crystal  space group  functional  result
InSbF6  C2/m  r2SCAN meta-GGA  effective electron mass at 19° to the c direction 0.56 mₑ; electron effective mass along b 0.58 mₑ; me* at 19° from the (100) plane normal 0.69 mₑ
NaPuSn2Br8  No. 2  r2SCAN+rVV10  [1−10]-direction electron mass 4.1 mₑ; electron effective mass along a direction 3° from [110] 45 mₑ